r2SCAN run on h-BN, nitrogen-site vacancy neighboring a beryllium-for-boron substitution (V_N–Be_B), at the measured lattice, charge +2 (remark: such values missed their lab check, which had only other elements) finished: initial-state B 1s core-level shift ΔEB with respect to the perfect crystal for the atom at 1.6 Å from the defect centre = 3.66 eV, initial-state B 1s core-level shift ΔEB with respect to the perfect crystal for the atom at 2.3 Å from the defect centre = 1.27 eV, initial-state B 1s core-level shift ΔEB with respect to the perfect crystal for the atom at 2.6 Å from the defect centre = 3.78 eV, B 1s binding energy shift from the defect-free crystal in the initial-state approximation, for one atom 3.0 Å from the defect centre (lower value of 2 site types at this distance) = 2.36 eV, initial-state ΔEB(B 1s) w.r.t. perfect crystal (one atom at r = 3.0 Å from defect center, higher-valued of 2 site types at this r) = 2.50 eV, initial-state B 1s core-level shift ΔEB with respect to the perfect crystal for the atom at 3.2 Å from the defect centre = 1.62 eV